Formula; Space group; Functional; Result
monoclinic Ag1 Au1 In6 Ni4; P2/m; PET-OMat-S (machine-learned potential); cell volume per atom 19 Å^3/atom
rhombohedral C4 Cr2 Ta1 Zr1; R-3m; PET-OMat-S (machine-learned potential); "arithmetic mean of the Voigt and Reuss shear moduli 132.6 GPa; Hill Young's modulus EH 327.8 GPa; elastic tensor component C11 378.6 GPa; elastic tensor component C12 132.6 GPa; elastic tensor component C13 119.6 GPa; elastic tensor component C33 363.4 GPa"
monoclinic Al2 Co3 Ni1 Pt1 Ti3; Cm; PBEsol; "DOS within ~0.2 eV of EF 0.713 states/eV per atom; spin polarization around the Fermi energy 6.45 %; highest spin magnetic moment among all atomic sites 0.697 μB"
monoclinic F1 H11 La4; Cm; N12-SX; calculated minimum direct band gap 3.193 eV